First-principles data

We ran HSE06 on a regular O atom (as a self-trapping site) near the interface of amorphous HfO2 on amorphous InGaZn4O7 (distance to interface 1 = 3.7 Å, in a-HfO2, Hf coordination number 2) (remark: one site in one model) and found that its net spin moment (charge state 0) is 0.00 μB.
We ran HSE06 on Fe on Ga's site with added H near the interface of SiO2 on the polar faces of GaN (in the GaN, 3.2 Å away from interface 1 with SiO2, gallium face (0001)) (remark: one site in one model; its depth differs with its charge) and found that its net spin moment (charge state +1) is 5 μB and its largest Hirshfeld spin of one atom, on Fe (charge state +1) is 4.00 μB.
When V_O near the a-Al2O3/1L-WSe2 interface (distance to interface 2 = 2.1 Å, in a-Al2O3, Al coordination number 3) is calculated with HSE06+D3(BJ) (remark: one site in one model), the net spin moment (charge state 0) is 0.00 μB and the shortest distance across the vacancy, Al-Al (charge state 0) is 2.86 Å.
When a Si dangling bond (backed by two O and one Si) with added CH3 near the interface of SiO2 on Si(110) (a-SiO2 side of interface 1, d = 1.4 Å) is calculated with HSE06 (remark: one site in one model), the net spin moment (charge state 0) is 0.00 μB.
When a near-interface V_As plus H for Al2O3 on As-terminated GaAs(001) (in the GaAs, 0.7 Å away from interface 1 with Al2O3, top (001) face, arsenic termination) is calculated with HSE06 (remark: one site in one model; its depth differs with its charge), the net spin moment (charge state +1) is 1 μB, the length of the H atom's shortest bond, to Al (charge state +1) is 1.666 Å, the intrinsic atomic orbital (IAO) charge of the H atom (charge state +1) is -0.23 e and the largest Hirshfeld spin of one atom, on Ga (charge state +1) is 0.41 μB.
We ran HSE06 on oxygen interstitial near the interface between monoclinic HfO2(001) and amorphous SiO2 (0.3 Å into the monoclinic HfO2 from interface 2, bonded to 2 O at charge +2, bonded to 2 Hf + 1 Si at charge -2) (remark: one site in one model) and found that its net spin moment (charge state 0) is 0.00 μB, its length of the O atom's shortest bond, to O (charge state 0) is 1.446 Å and its intrinsic atomic orbital (IAO) charge of the O atom (charge state 0) is -0.39 e.
We ran HSE06 on an N vacancy near the interface of SiO2 deposited on the polar faces of Al0.25Ga0.75N (0.7 Å into the Al0.25Ga0.75N from interface 2, the N face, (000-1), of Al0.25Ga0.75N against SiO2, at a site bonded to 1 Al + 2 Ga + 1 Si) (remark: one site in one model; the defect moves or rebonds away from this site) and found that its net spin moment (charge state -1) is 0.00 μB and its shortest distance across the vacancy, Al-Ga (charge state -1) is 3.21 Å.
When interstitial O near the interface of amorphous HfO2 on amorphous InGa3Zn2O8 (1.0 Å into the amorphous InGa3Zn2O8 from interface 2, bonded to 1 Hf + 1 In + 2 O at charge +2, bonded to 2 Hf + 1 In at charge -2) is calculated with HSE06 (remark: one site in one model), the net spin moment (charge state +1) is 1 μB, the length of the O atom's shortest bond, to O (charge state +1) is 1.291 Å, the intrinsic atomic orbital (IAO) charge of the O atom (charge state +1) is -0.20 e and the largest Hirshfeld spin of one atom, on O (charge state +1) is 0.47 μB.
We ran HSE06 on interstitial C near the polar-face SiO2/4H-SiC interfaces, model 3 (3.6 Å into the 4H-SiC from interface 2, the C face, (000-1), of 4H-SiC against SiO2, bonded to 1 C + 3 Si at charge +2, bonded to 1 C + 3 Si at charge -2) (remark: one site in one model; its depth differs with its charge) and found that its net spin moment (charge state -1) is 1 μB, its length of the C atom's shortest bond, to C (charge state -1) is 1.509 Å, its intrinsic atomic orbital (IAO) charge of the C atom (charge state -1) is -0.75 e and its largest Hirshfeld spin of one atom, on C (charge state -1) is 0.53 μB.
When HfO2/GaAs(110) interface with a nearby oxygen vacancy (0.0 Å deep in GaAs, measured from interface 1 (upper (110) face of GaAs against HfO2), 1 Ga + 1 Hf neighbours) is calculated with HSE06 (remark: one site in one model), the net spin moment (charge state +1) is 1 μB, the shortest distance across the vacancy, Ga-Hf (charge state +1) is 3.44 Å and the largest Hirshfeld spin of one atom, on Ga (charge state +1) is 0.32 μB.
When an O vacancy complexed with added chlorine near the interface of a Si4O5N2 film with its Si(001) substrate (a-Si4O5N2 side of interface 1, d = 0.3 Å) is calculated with HSE06 (remark: one site in one model; its depth differs with its charge), the net spin moment (charge state 0) is 1 μB, the length of the Cl atom's shortest bond, to Si (charge state 0) is 2.003 Å, the intrinsic atomic orbital (IAO) charge of the Cl atom (charge state 0) is -0.28 e and the largest Hirshfeld spin of one atom, on Si (charge state 0) is 0.55 μB.
When one silicon atom on free-standing monolayer hexagonal BN with a 21.8° tilt boundary made of pentagons and heptagons, with B–B bonds (site reached on arriving from below, the relaxed defect's two sides being inequivalent and one designated upper) is calculated with r2SCAN+rVV10, the net spin moment is 0.00 μB.
We ran HSE06 on missing O atom with S added, near the boundary of amorphous SiO2 on amorphous InGaZnO4 (a-SiO2 side of interface 1, d = 0.3 Å) (remark: one site in one model; its depth differs with its charge) and found that its net spin moment (charge state +3) is 1 μB, its length of the S atom's shortest bond, to O (charge state +3) is 1.598 Å, its intrinsic atomic orbital (IAO) charge of the S atom (charge state +3) is 0.50 e and its largest Hirshfeld spin of one atom, on S (charge state +3) is 0.64 μB.
We ran HSE06 on Si on Ga's site with added H near the interface of Si3N4 on the polar faces of GaN (3.3 Å into the GaN from interface 1, the Ga face, (0001), of GaN against Si3N4) (remark: one site in one model; the passivant doesn't stay bonded at the defect; its depth differs with its charge) and found that its net spin moment (charge state +1) is 1 μB and its largest Hirshfeld spin of one atom, on Ga (charge state +1) is 0.38 μB.
We ran HSE06 on an O vacancy with added S near the interface of HfO2/SiO2 on Si0.75Ge0.25(001) strained to Si (0.1 Å into the amorphous SiO2 from interface 1, the upper (001) face of Si0.75Ge0.25 against SiO2) (remark: one site in one model; the defect moves or rebonds away from this site) and found that its net spin moment (charge state +1) is 1 μB, its length of the S atom's shortest bond, to Si (charge state +1) is 2.119 Å, its intrinsic atomic orbital (IAO) charge of the S atom (charge state +1) is -0.42 e and its largest Hirshfeld spin of one atom, on Si (charge state +1) is 0.55 μB.
When H_i near the interfaces of ZrO2 with a SiO2 interlayer on Si(001) (at 1.4 Å from interface 2 into a-SiO2 (first a-SiO2/ZrO2 interface), q = +1: bonded to 1 O, q = -1: bonded to 3 Zr) is calculated with HSE06 (remark: one site in one model; its depth differs with its charge), the net spin moment (charge state -1) is 0.00 μB, the length of the H atom's shortest bond, to Zr (charge state -1) is 1.961 Å and the intrinsic atomic orbital (IAO) charge of the H atom (charge state -1) is -0.27 e.
When substitutional N on an O site with added H near the amorphous Al2O3/amorphous InGa3Zn2O8 interface (a-InGa3Zn2O8 side of interface 1, d = 0.2 Å) is calculated with HSE06 (remark: one site in one model; the passivant doesn't stay bonded at the defect; its depth differs with its charge), the net spin moment (charge state +3) is 1 μB and the largest Hirshfeld spin of one atom, on N (charge state +3) is 0.61 μB.
When the Si3≡Si• center with its central Si replaced by P near the interface between HfSiO4 and Si(001) (d = 0.6 Å into Si, interface 2: lower Si(001)/HfSiO4) is calculated with HSE06 (remark: one site in one model), the net spin moment (charge state 0) is 0.00 μB, the length of the P atom's shortest bond, to Si (charge state 0) is 2.285 Å and the intrinsic atomic orbital (IAO) charge of the P atom (charge state 0) is -0.27 e.
When an O vacancy with added H near the interface of Al2O3 on As-terminated In0.5Ga0.5As(001) (1.8 Å into the amorphous Al2O3 from interface 1, the upper As-terminated (001) face of In0.5Ga0.5As against Al2O3) is calculated with HSE06 (remark: one site in one model), the net spin moment (charge state 0) is 1 μB, the length of the H atom's shortest bond, to Al (charge state 0) is 1.760 Å, the intrinsic atomic orbital (IAO) charge of the H atom (charge state 0) is -0.27 e and the largest Hirshfeld spin of one atom, on Al (charge state 0) is 0.24 μB.
We ran HSE06 on Al2SiO5/GaN(0001) interface with a nearby nitrogen vacancy (1.5-Å depth in GaN relative to interface 1, (0001) (Ga-polar) GaN face adjoining Al2SiO5, bonded to 4 Ga atoms) (remark: one site in one model) and found that its net spin moment (charge state 0) is 1 μB, its shortest distance across the vacancy, Ga-Ga (charge state 0) is 2.82 Å and its largest Hirshfeld spin of one atom, on Ga (charge state 0) is 0.20 μB.
We ran HSE06 on extra O atom at an interstitial site near the amorphous HfO2/amorphous InGaZnO4 interface (5.9 Å from interface 2 on the amorphous InGaZnO4 side, bonds to 1 In, 1 O, 1 Zn in charge state 0 and to 1 Ga, 1 In, 1 Zn in charge state -2) (remark: one site in one model) and found that its net spin moment (charge state 0) is 0.00 μB, its length of the O atom's shortest bond, to O (charge state 0) is 1.431 Å and its intrinsic atomic orbital (IAO) charge of the O atom (charge state 0) is -0.58 e.
When V_O near the a-HfO2/1L-WSe2 interface (distance to interface 1 = 3.2 Å, in a-HfO2, Hf coordination number 3) is calculated with HSE06+D3(BJ) (remark: one site in one model; the defect moves or rebonds away from this site), the net spin moment (charge state +1) is 1 μB, the shortest distance across the vacancy, Hf-Hf (charge state +1) is 3.49 Å and the largest Hirshfeld spin of one atom, on Hf (charge state +1) is 0.35 μB.
When an N dangling bond (backed by three Ga) with Se in place of the N near the interface of HfO2 on GaN(0001) (1.2 Å into the GaN from interface 2, the N face, (000-1), of GaN against HfO2) is calculated with HSE06 (remark: one site in one model), the net spin moment (charge state 0) is 0.00 μB, the length of the Se atom's shortest bond, to Ga (charge state 0) is 2.361 Å and the intrinsic atomic orbital (IAO) charge of the Se atom (charge state 0) is -0.14 e.